DFT results

Calculations on the Langmuir–Hinshelwood step NH$_3$* + F* → NH$_2$* + HF* on the (110) surface of Mo precovered with 10.7 F per nm² (lateral cell area: 1.12 nm²) with optB88-vdW//rev-vdW-DF2 (remark: the same calculation in rev-vdW-DF2 missed its lab check on clean surfaces' barriers; the layer has a lower arrangement that the search missed; the layer rearranges into a higher form than its reference, and a lower one may exist) yield an energy of the transition state less that on the clean surface, both relative to the gas of 0.17 eV.
Calculations on the reaction Ru(acac)3* → Ru(acac)2* + acac* on Ru(0001) precovered with 1.3 acac per nm² (1.59 nm² cell, acac: acetylacetonate) with optB88-vdW//rev-vdW-DF2 (remark: the same calculation in rev-vdW-DF2 missed its lab check on clean surfaces' barriers; the barrier may be too high, as the path starts above the reactants' lowest state; DFT didn't follow the whole path; the clean surface's value is doubtful) yield an energy of the transition state less that on the clean surface, both relative to the gas of 1.07 eV.